Q: What does r2SCAN meta-GGA give for Cs2Cu2CrTe4 [C2/m, monoclinic]?
A: The density of states N(E) averaged over approximately EF ± 0.4 eV is 0.392 states/eV per atom, the near-EF spin polarization is 12.16 % and the maximum atom-resolved spin moment is 3.352 μ_B.

Q: What does DFT-LDA give for the Ca_Ru defect in CsCl-type RuSi (1 of 16 replaced)?
A: The density of states N(E) averaged over approximately EF ± 0.4 eV is 0.263 states/eV per atom.

Q: What does HSE06 hybrid DFT give for TaSn3Te4S2Se2 [Pm, monoclinic]?
A: The density of states N(E) averaged over approximately EF ± 0.4 eV is 0.210 states/eV per atom.

Q: What does HSE06 hybrid DFT give for the neutral V_Ca defect (site 1 of 2) in Ca2PtSi [R3m, rhombohedral] (28 atoms/cell)?
A: The density of states N(E) averaged over approximately EF ± 0.4 eV is 0.521 states/eV per atom.

Task: estimate the rev-vdW-DF2 result for a neutral In-on-Au antisite (next to 6 Au, 1 In, 3 Mg and 4 Sc) in MgSc2Au4In [R-3m] (32-atom cell).
Answer: density of states N(E) averaged over approximately EF ± 0.4 eV 0.458 states/eV per atom

Q: What does HSE03 give for a neutral W vacancy in V2WSi6 [C222] (36-atom cell)?
A: The density of states N(E) averaged over approximately EF ± 0.4 eV is 0.324 states/eV per atom.

Q: What does HSE12 give for La2Sb [P4/nmm, tetragonal]?
A: The density of states N(E) averaged over approximately EF ± 0.4 eV is 0.719 states/eV per atom.

Task: estimate the DFT-LDA result for the Hf_Ta defect in TaCoSi [Pnma, orthorhombic] (1 of 8 replaced).
Answer: density of states N(E) averaged over approximately EF ± 0.4 eV 0.508 states/eV per atom

Q: What does HSE06 hybrid DFT give for GdCoSi3 [Fmm2, orthorhombic]?
A: The density of states N(E) averaged over approximately EF ± 0.4 eV is 0.241 states/eV per atom, the near-EF spin polarization is 3.14 % and the maximum atom-resolved spin moment is 7.071 μ_B.

As measured, NpIr2 (Fd-3m) has an ordered moment of 0.6 μB (cubic Laves phase (MgCu2 type), for Np, neutron diffraction or Mössbauer).
Q: What does BEEF-vdW give for C15 NpIr2?
A: The density of states N(E) averaged over approximately EF ± 0.4 eV is 2.073 states/eV per atom, the near-EF spin polarization is 68.47 % and the maximum atom-resolved spin moment is 3.706 μ_B.

Task: estimate the PBEsol+D3(BJ) result for La5Si2Te [Fmmm, orthorhombic].
Answer: density of states N(E) averaged over approximately EF ± 0.4 eV 1.206 states/eV per atom

Q: What does DFT (PBEsol) give for Zr2TiAl3 [P63/mmc]?
A: The density of states N(E) averaged over approximately EF ± 0.4 eV is 0.947 states/eV per atom, the shear modulus (VRH average) is 65.34 GPa, the VRH Young's modulus is 164.8 GPa, the elastic modulus C11 is 204.8 GPa, the elastic modulus C12 is 58.72 GPa and the elastic modulus C13 is 76.76 GPa.

Task: estimate the r²SCAN+D3(BJ) result for the neutral V_Mo defect in WTiMo2S8 [Imm2, orthorhombic] (24 atoms/cell) (remark: doubtful: the cell, or its vacuum, may be too small for this result).
Answer: density of states N(E) averaged over approximately EF ± 0.4 eV 0.405 states/eV per atom

Task: estimate the DFT (PBEsol) result for the neutral Si_Sc defect in V-phase Sc2AlSi2 (30 atoms/cell).
Answer: density of states N(E) averaged over approximately EF ± 0.4 eV 0.401 states/eV per atom

Task: estimate the HSE06 hybrid DFT result for the neutral V_Ru defect (next to 8 Ru and 4 W) in W2Ru5Ir [I4/mmm, tetragonal] (32 atoms/cell).
Answer: density of states N(E) averaged over approximately EF ± 0.4 eV 0.627 states/eV per atom

Q: What does HSE06 hybrid DFT give for the neutral V_P defect in SrAuP [I-4m2, tetragonal] (30 atoms/cell)?
A: The density of states N(E) averaged over approximately EF ± 0.4 eV is 0.179 states/eV per atom.